We ran HSE06 hybrid DFT on a neutral zinc antisite on the nickel site (ZnNi) in NiZnGa [P4_2/mmc] (cell size N_atoms = 24) and found that its D(E) averaged from about 0.4 eV below to about 0.4 eV above EF is 0.267 states/eV per atom. When a neutral tantalum antisite on the hafnium site (TaHf) in HfTa2Nb2 [R-3m] (cell size N_atoms = 35) is calculated with DFT (PBEsol), the D(E) averaged from about 0.4 eV below to about 0.4 eV above EF is 1.361 states/eV per atom. When Ni5GaSe2 [I4/mmm] is calculated with optB86b-vdW (remark: doubtful: it includes the strain energy of another functional's geometry), the ΔEf is -0.34 eV/atom. When V11Cr [Cmmm] is calculated with DFT-LDA, the D(E) averaged from about 0.4 eV below to about 0.4 eV above EF is 1.555 states/eV per atom.